{"compound": "Zr2RuSi3", "space_group": "P63/mmc, hexagonal", "method": "revTPSS", "remark": "doubtful: it includes the strain energy of another functional's geometry", "energy of formation [eV per atom]": -0.90}
{"compound": "RuNiGe2Si2", "space_group": "R-3m, rhombohedral", "method": "SevenNet-l3i5 (machine-learned potential)", "energy of formation [eV per atom]": -0.24}
{"compound": "ordered Hf1.5Ti0.5CO", "space_group": "P-3m1, trigonal", "method": "DFT (r2SCAN)", "energy of formation [eV per atom]": -1.93}
{"compound": "VAu6Li", "space_group": "P4/mmm, tetragonal", "method": "MACE-MPA-0 (machine-learned potential)", "energy of formation [eV per atom]": -0.12}
{"compound": "Mn2Mo", "space_group": "C2/m, monoclinic", "method": "DFT-PBEsol", "energy of formation [eV per atom]": 0.13}
{"compound": "Co4RhVS8", "space_group": "R3m, rhombohedral", "method": "DFT-PBEsol", "energy of formation [eV per atom]": -0.58}
{"compound": "Cu2In", "space_group": "C2/m, monoclinic", "method": "DFT-PBEsol", "energy of formation [eV per atom]": 0.05, "expt.": "Cu2In (η, P63/mmc): formation enthalpy -24 kJ/mol"}
{"compound": "ZrIrSi", "space_group": "Pnma, orthorhombic", "method": "rSCAN", "remark": "doubtful: it includes the strain energy of another functional's geometry", "energy of formation [eV per atom]": -1.21}